First-principles data

With DFT (r2SCAN), we obtain for W24N47Cl (P1) an average volume per atom of 20.3 Å^3/atom.

With DFT (r2SCAN), we obtain for silicon dioxide (P-1) a D_calc of 1.92 g/cm³, a ΔE vs. competing phases of 23 meV atom⁻¹ and a cohesion energy of 6.45 eV atom⁻¹. Experiment gives SiO2 (phase not stated) a density of 2.65 g/cm³ (crystalline) and a cohesive energy of 1861.3 kJ/mol (atomization enthalpy from thermochemical formation enthalpies).